* wurtzite-type AlN with zinc substituted on 8.33% and zirconium on 8.33% of the cation sites, stress-free, one quasi-random Al40Zn4Zr4N48 cell, single domain: r²SCAN+rVV10 (remark: not checked against measurements) piezoelectric stress coefficient e33 1.76 C/m2, piezoelectric stress coefficient e31 -0.66 C/m2, piezoelectric stress coefficient e15 -0.33 C/m2, e31,f -1.29 C/m2
* monoclinic P21/c ZrO₂ with 3.12% cation-site Ca doping and 1.56% of O sites vacant for charge compensation, clamped to the polar phase's (111) plane at +2% biaxial strain, in its own lowest orientation, one quasi-random Zr31CaO63 cell: r²SCAN+rVV10 CN_eff(Ca) 5.9, mean interatomic distance from Ca to its bonded neighbors 2.282 Å, CN_eff(Zr) 6.6, mean interatomic distance from Zr to its bonded neighbors 2.138 Å, CN_eff(O) 3.4, mean interatomic distance from O to its bonded neighbors 2.137 Å